Calculated properties

r2SCAN run on sulvanite NbCu3S4 finished: electronic contribution to the dielectric constant from r2SCAN = 6.29
r2SCAN run on MgIn2Se2S2 (space group R-3m) finished: electronic contribution to the dielectric constant from r2SCAN = 5.78
r2SCAN run on monoclinic SF8 (space group C2/c) finished: electronic contribution to the dielectric constant from r2SCAN = 1.82
r2SCAN run on monoclinic Be2HgTe3 (space group Cc) finished: electronic contribution to the dielectric constant from r2SCAN = 8.54
r2SCAN run on zircon (ZrSiO4) finished: electronic contribution to the dielectric constant from r2SCAN = 3.88 [observed: electronic permittivity = 3.84 (zircon, above 10^12 Hz)]
r2SCAN run on Li5Tl4Ag4Zn2In5S20 (space group I-4) finished: electronic contribution to the dielectric constant from r2SCAN = 6.88
r2SCAN run on monoclinic Zn2P2O7 (space group C2/c) finished: electronic contribution to the dielectric constant from r2SCAN = 2.89
r2SCAN run on monoclinic GaZn2SbN4 (space group Pc) finished: electronic contribution to the dielectric constant from r2SCAN = 6.39
r2SCAN run on tetragonal BiOSe (space group I4/mmm) finished: electronic contribution to the dielectric constant from r2SCAN = 11.22
r2SCAN run on tetragonal GaBe2CuSe4 (space group I-42m) finished: electronic contribution to the dielectric constant from r2SCAN = 6.97
r2SCAN run on rhombohedral ScAuO2 (space group R-3m) finished: electronic contribution to the dielectric constant from r2SCAN = 6.59
r2SCAN run on ZnAl2SiN4 (space group I-42m) finished: electronic contribution to the dielectric constant from r2SCAN = 4.56
r2SCAN run on MgGa2GeN4 (space group Pmn21) finished: electronic contribution to the dielectric constant from r2SCAN = 5.04
r2SCAN run on 9R perovskite BaSiO3 finished: electronic contribution to the dielectric constant from r2SCAN = 3.66
r2SCAN run on tetragonal Ag2BaSiS4 (space group I-42m) finished: electronic contribution to the dielectric constant from r2SCAN = 5.62
r2SCAN run on orthorhombic SiC (space group Pnma) finished: electronic contribution to the dielectric constant from r2SCAN = 6.57 [observed: SiC (3C, F-43m): electronic permittivity = 6.52 (300 K)]
r2SCAN run on ordered inverse spinel SnMg2O4 (space group P4122) finished: electronic contribution to the dielectric constant from r2SCAN = 3.25
r2SCAN run on Zn2SbN3 (space group Cc) finished: electronic contribution to the dielectric constant from r2SCAN = 8.12
r2SCAN run on monoclinic Ca3P2O8 (space group P21/c) finished: electronic contribution to the dielectric constant from r2SCAN = 2.51
r2SCAN run on SrAgSF (space group P4/nmm) finished: electronic contribution to the dielectric constant from r2SCAN = 4.70
r2SCAN run on trigonal Ga23Si2As12P11 (space group P3m1) finished: electronic contribution to the dielectric constant from r2SCAN = 11.05
r2SCAN run on chalcopyrite AlCuTe2 finished: electronic contribution to the dielectric constant from r2SCAN = 8.58
r2SCAN run on rhombohedral Al4C3 finished: electronic contribution to the dielectric constant from r2SCAN = 7.23
r2SCAN run on CsYO2 (space group P63/mmc) finished: electronic contribution to the dielectric constant from r2SCAN = 3.83